DFT results

CsCl-type PdMg, (100) face, top layer a half layer of Pd, then Mg by DFT-r2SCAN => mean of the two principal surface stresses (tension positive) 0.9 N/m
BaRh2Ge4S6 (Pbca), (010) surface, ending in half a plane of Ba over S by DFT-r2SCAN => mean of the two principal surface stresses (tension positive) -0.3 N/m
InSiSe3 (C2/m, No. 12), (20-1) face, top layer Se, then Se and In by r²SCAN+rVV10 => mean of the two principal surface stresses (tension positive) -0.1 N/m
SnBa2Te2S2 (P21/m, No. 11), (001) face, top layer Ba, then Te by r²SCAN+rVV10 => mean of the two principal surface stresses (tension positive) 0.0 N/m
ordered Cd0.5Zn0.5Te (Cm, No. 8), (010) face, top layer CdZnTe2, then CdZnTe2 by r²SCAN+rVV10 => mean of the two principal surface stresses (tension positive) 0.3 N/m
Sn2Mn2Ba (I4/mmm, No. 139), (101) face, top layer a half layer of Ba, then Mn by DFT-r2SCAN => mean of the two principal surface stresses (tension positive) 0.2 N/m
Hf4TaC5 (R-3m), (0001) surface, ending in half a plane of Ta over C by DFT-r2SCAN => mean of the two principal surface stresses (tension positive) -2.9 N/m
CuMg2O3 (C2/m), (001) surface, ending in Mg over O by DFT-r2SCAN => mean of the two principal surface stresses (tension positive) 1.5 N/m
MnNaK2O4 (Fddd, No. 70), (101) face, top layer K, then Na by r²SCAN+U => mean of the two principal surface stresses (tension positive) 0.0 N/m
BaSi (Cmcm, No. 63), (001) face, top layer a half layer of BaSi, then BaSi by DFT-r2SCAN => mean of the two principal surface stresses (tension positive) 0.6 N/m
Ru3LaSi2 (P6/mmm, No. 191), (0001) face, top layer a half layer of Ru, then LaSi2 by DFT-r2SCAN => mean of the two principal surface stresses (tension positive) 2.6 N/m
AuY6S5 (C2/m, No. 12), (10-1) face, top layer AuY6S5, then AuY6S5 by DFT-r2SCAN => mean of the two principal surface stresses (tension positive) 1.7 N/m